Calculated properties

Xe [Fm-3m] was studied in r2SCAN+D3(BJ), where its volume equals 61.2 Å^3/atom.